r²SCAN gives cleavage through a sheet of As on Si sites in the (111) plane of Si (space group Fd-3m) (7.8 As per nm² or 1 per primitive cell of the plane, neutral cell, cut between atomic planes 2.36 Å apart) (remark: not checked against measurements; the guests' form in the crystal is probably only metastable) a change in relaxed cleavage energy per arsenic atom (energy of segregation from the crystal to the cleaved surface, negative means embrittlement) of -2.09 eV, a relative change in relaxed work of separation with respect to the pure crystal of -83.1 % and a relaxed work of separation W_sep (both surfaces combined) of 0.529 J m-2.